Q: What does DFT-PBEsol give for AlGaHf₄N₂ [No. 187] (in the unit cell of Ti₄GaAlN₂)?
A: The resistivity from phonons at 300 K (in the basal plane) is 14.95 μΩ cm, the resistivity from phonons at 300 K (along c) is 20.86 μΩ cm, the electron-phonon coupling constant λ is 0.282 and the electrons' mean free path at 300 K is 10.13 nm.

Q: What does DFT-PBEsol give for Pt₃Sc₂Ca [No. 123]?
A: The resistivity from phonons at 300 K (in the basal plane) is 9.126 μΩ cm, the resistivity from phonons at 300 K (along c) is 9.440 μΩ cm, the electron-phonon coupling constant λ is 0.287 and the electrons' mean free path at 300 K is 11.37 nm.

Q: What does DFT-r2SCAN give for AlMgY₂ [No. 123] (in the unit cell of Y₂ZnAl)?
A: The resistivity from phonons at 300 K (in the basal plane) is 41.86 μΩ cm, the resistivity from phonons at 300 K (along c) is 36.60 μΩ cm, the electron-phonon coupling constant λ is 0.300 and the electrons' mean free path at 300 K is 6.460 nm.

Task: estimate the DFT-PBEsol result for ZnV4GaC2 [P-6m2] (on the lattice of MgV4GaC2).
Answer: resistivity from phonons at 300 K (in the basal plane) 32.79 μΩ cm, resistivity from phonons at 300 K (along c) 93.27 μΩ cm, electron-phonon coupling constant λ 0.342 and electrons' mean free path at 300 K 5.454 nm

Task: estimate the DFT-PBEsol result for Mo₂ZrHf [No. 123] (in the unit cell of HfTaMo₂).
Answer: resistivity from phonons at 300 K (in the basal plane) 26.20 μΩ cm, resistivity from phonons at 300 K (along c) 25.08 μΩ cm, electron-phonon coupling constant λ 1.694 and electrons' mean free path at 300 K 1.941 nm

Task: estimate the DFT-r2SCAN result for CuPt₅ [No. 123] (in the unit cell of Au₅Cu).
Answer: resistivity from phonons at 300 K (in the basal plane) 27.81 μΩ cm, resistivity from phonons at 300 K (along c) 37.24 μΩ cm, electron-phonon coupling constant λ 0.797 and electrons' mean free path at 300 K 3.712 nm

Q: What does DFT-PBEsol give for Fe2P-type Pd₂Ge?
A: The resistivity from phonons at 300 K (in the basal plane) is 18.67 μΩ cm, the resistivity from phonons at 300 K (along c) is 13.43 μΩ cm, the electron-phonon coupling constant λ is 0.291 and the electrons' mean free path at 300 K is 10.98 nm.

Q: What does DFT-PBEsol give for zirconium tin carbide MAX phase?
A: The resistivity from phonons at 300 K (in the basal plane) is 14.87 μΩ cm, the resistivity from phonons at 300 K (along c) is 26.27 μΩ cm, the electron-phonon coupling constant λ is 0.469 and the electrons' mean free path at 300 K is 9.468 nm.

Q: What does DFT-r2SCAN give for AuBa [No. 194] (remark: doubtful)?
A: The resistivity from phonons at 300 K (in the basal plane) is 47.61 μΩ cm, the electron-phonon coupling constant λ is 0.353 and the electrons' mean free path at 300 K is 7.684 nm.

Task: estimate the DFT-PBEsol result for PtPd3 [P-6m2] (on the lattice of PtAu3).
Answer: resistivity from phonons at 300 K (in the basal plane) 28.18 μΩ cm, resistivity from phonons at 300 K (along c) 48.70 μΩ cm, electron-phonon coupling constant λ 0.887 and electrons' mean free path at 300 K 2.287 nm

Q: What does DFT-r2SCAN give for NbNi2Si2 [I4/mmm]?
A: The resistivity from phonons at 300 K (in the basal plane) is 32.86 μΩ cm, the resistivity from phonons at 300 K (along c) is 20.84 μΩ cm, the electron-phonon coupling constant λ is 0.297 and the electrons' mean free path at 300 K is 5.652 nm.

Q: What does DFT-PBEsol give for Al₂AgZr [No. 123] (in the unit cell of ZrCuAl₂)?
A: The resistivity from phonons at 300 K (in the basal plane) is 12.55 μΩ cm, the resistivity from phonons at 300 K (along c) is 9.200 μΩ cm, the electron-phonon coupling constant λ is 0.225 and the electrons' mean free path at 300 K is 13.66 nm.

Task: estimate the DFT-r2SCAN result for CuAuPt₂ [No. 123].
Answer: resistivity from phonons at 300 K (in the basal plane) 5.371 μΩ cm, resistivity from phonons at 300 K (along c) 6.262 μΩ cm, electron-phonon coupling constant λ 0.252 and electrons' mean free path at 300 K 16.94 nm

Q: What does DFT-r2SCAN give for Rh₂RuTi [No. 123] (in the unit cell of TiRuNi₂)?
A: The resistivity from phonons at 300 K (in the basal plane) is 12.74 μΩ cm, the resistivity from phonons at 300 K (along c) is 11.04 μΩ cm, the electron-phonon coupling constant λ is 0.661 and the electrons' mean free path at 300 K is 5.749 nm.

Task: estimate the DFT-r2SCAN result for RuWTiC [No. 187].
Answer: resistivity from phonons at 300 K (in the basal plane) 27.02 μΩ cm, resistivity from phonons at 300 K (along c) 119.5 μΩ cm, electron-phonon coupling constant λ 0.531 and electrons' mean free path at 300 K 3.985 nm

Q: What does DFT-r2SCAN give for Ta2RhNiCu2Al2 [P-4m2] (on the lattice of Hf2RhNiCu2Al2)?
A: The resistivity from phonons at 300 K (in the basal plane) is 54.31 μΩ cm, the resistivity from phonons at 300 K (along c) is 62.20 μΩ cm, the electron-phonon coupling constant λ is 0.444 and the electrons' mean free path at 300 K is 4.142 nm.

Q: What does DFT-PBEsol give for Rh₂Ti [No. 194]?
A: The resistivity from phonons at 300 K (in the basal plane) is 41.30 μΩ cm, the resistivity from phonons at 300 K (along c) is 15.72 μΩ cm, the electron-phonon coupling constant λ is 0.358 and the electrons' mean free path at 300 K is 5.717 nm.

Task: estimate the DFT-r2SCAN result for Mg2HfZn6 [P6/mmm].
Answer: resistivity from phonons at 300 K (in the basal plane) 33.13 μΩ cm, resistivity from phonons at 300 K (along c) 20.62 μΩ cm, electron-phonon coupling constant λ 0.820 and electrons' mean free path at 300 K 4.189 nm

Q: What does DFT-r2SCAN give for AlTi₂N MAX phase?
A: The resistivity from phonons at 300 K (in the basal plane) is 16.21 μΩ cm, the resistivity from phonons at 300 K (along c) is 24.34 μΩ cm, the electron-phonon coupling constant λ is 0.281 and the electrons' mean free path at 300 K is 8.131 nm.
Measurements on it find a resistivity of 34.3 μΩ cm (211 MAX phase, 300 K, sample b, residual resistivity ratio 2.8).

Q: What does DFT-PBEsol give for MgTiGa2 [P4/mmm] (on the lattice of MgZrGa2)?
A: The resistivity from phonons at 300 K (in the basal plane) is 15.82 μΩ cm, the resistivity from phonons at 300 K (along c) is 13.58 μΩ cm, the electron-phonon coupling constant λ is 0.231 and the electrons' mean free path at 300 K is 10.57 nm.

Q: What does DFT-r2SCAN give for molybdenum monoarsenide [No. 187] (-3% axial strain in the [0001] direction)?
A: The resistivity from phonons at 300 K (in the basal plane) is 15.56 μΩ cm, the resistivity from phonons at 300 K (along c) is 11.37 μΩ cm, the electron-phonon coupling constant λ is 0.246 and the electrons' mean free path at 300 K is 9.019 nm.

Task: estimate the DFT-r2SCAN result for Ag₃Sc₂Mg₂ [No. 166] (in the unit cell of Mg₂Sc₂Pt₃).
Answer: resistivity from phonons at 300 K (in the basal plane) 28.92 μΩ cm, resistivity from phonons at 300 K (along c) 23.53 μΩ cm, electron-phonon coupling constant λ 0.284 and electrons' mean free path at 300 K 7.814 nm

Q: What does DFT-PBEsol give for ditantalum nitride [No. 162]?
A: The resistivity from phonons at 300 K (in the basal plane) is 35.47 μΩ cm, the resistivity from phonons at 300 K (along c) is 17.87 μΩ cm, the electron-phonon coupling constant λ is 0.374 and the electrons' mean free path at 300 K is 6.427 nm.
When Ta2N (hexagonal) is measured, the resistivity is 263 μΩ cm. When Ta2N (phase not stated) is measured, the resistivity is 263 μΩ cm (293 K).

Q: What does DFT-r2SCAN give for SnCu₂Au [No. 119]?
A: The resistivity from phonons at 300 K (in the basal plane) is 11.44 μΩ cm, the resistivity from phonons at 300 K (along c) is 13.81 μΩ cm, the electron-phonon coupling constant λ is 0.461 and the electrons' mean free path at 300 K is 9.342 nm.